With r²SCAN, we obtain for S<sub>3</sub>Sc<sub>4</sub> (space group #65) an electron-phonon resistivity at 300 K of 47.0 uOhm cm.
Calculations on NTaTi (space group #129) with r²SCAN yield an electron-phonon resistivity at 300 K of 33.0 uOhm cm.
Calculations on C<sub>3</sub>TiV<sub>2</sub> (space group #164) with PBEsol yield an electron-phonon resistivity at 300 K of 37.2 uOhm cm.
With r²SCAN, we obtain for AlCTi<sub>3</sub> (space group #127) an electron-phonon resistivity at 300 K of 40.2 uOhm cm.
With r²SCAN, we obtain for LaNiZn<sub>11</sub> (space group #12) an electron-phonon resistivity at 300 K of 24.6 uOhm cm.
With r²SCAN, we obtain for IrY<sub>2</sub>Zn (space group #11) an electron-phonon resistivity at 300 K of 48.1 uOhm cm.
Calculations on BaMg<sub>2</sub>Pb<sub>2</sub> (space group #129) with r²SCAN yield an electron-phonon resistivity at 300 K of 23.2 uOhm cm.
Calculations on BHoNi<sub>2</sub> (space group #181) with r²SCAN yield an electron-phonon resistivity at 300 K of 57.5 uOhm cm.
With r²SCAN, we obtain for B<sub>4</sub>HfMg (space group #191) an electron-phonon resistivity at 300 K of 7.3 uOhm cm.
With r²SCAN, we obtain for AgCa<sub>3</sub>Sn<sub>3</sub> (space group #44) an electron-phonon resistivity at 300 K of 89.5 uOhm cm.
Calculations on CaGe<sub>2</sub>LiNi<sub>2</sub> (space group #31) with r²SCAN yield an electron-phonon resistivity at 300 K of 24.9 uOhm cm.
With r²SCAN, we obtain for In<sub>3</sub>La<sub>2</sub>Rh<sub>4</sub> (space group #64) an electron-phonon resistivity at 300 K of 81.8 uOhm cm.
With PBEsol, we obtain for Th5Rh2 (space group C2/c) an electron-phonon resistivity at 300 K of 114.3 uOhm cm.
Calculations on Al<sub>4</sub>Ge<sub>2</sub>Nd<sub>2</sub>Ni (space group #139) with r²SCAN yield an electron-phonon resistivity at 300 K of 26.7 uOhm cm.
Calculations on TaNbB2 (space group Amm2) with r²SCAN yield an electron-phonon resistivity at 300 K of 9.6 uOhm cm.
With r²SCAN, we obtain for AlSi<sub>3</sub>Ti<sub>2</sub> (space group #38) an electron-phonon resistivity at 300 K of 20.8 uOhm cm.
With r²SCAN, we obtain for PtTe (space group #166) an electron-phonon resistivity at 300 K of 13.2 uOhm cm.
Calculations on Hf2SnC MAX phase (space group P63/mmc) with r²SCAN yield an electron-phonon resistivity at 300 K of 15.5 uOhm cm.
Measurements on Ge3Ta5 (I4/mcm) find a resistivity of 159.9 μΩ cm (α, 298 K). With r²SCAN, we obtain for Ge<sub>3</sub>Ta<sub>5</sub> (space group #140) an electron-phonon resistivity at 300 K of 32.4 uOhm cm.
Calculations on SrTa2Os2 (space group I4/mmm) with r²SCAN yield an electron-phonon resistivity at 300 K of 35.4 uOhm cm.
With r²SCAN, we obtain for C<sub>3</sub>Ta<sub>2</sub>Zr (space group #164) an electron-phonon resistivity at 300 K of 20.3 uOhm cm.
Calculations on Au<sub>3</sub>CaIn<sub>3</sub> (space group #59) with r²SCAN yield an electron-phonon resistivity at 300 K of 21.9 uOhm cm.
Calculations on NiIrSi (space group Pnma) with r²SCAN yield an electron-phonon resistivity at 300 K of 49.4 uOhm cm.
With r²SCAN, we obtain for Bi<sub>3</sub>Dy<sub>4</sub>Te (space group #139) an electron-phonon resistivity at 300 K of 25.2 uOhm cm.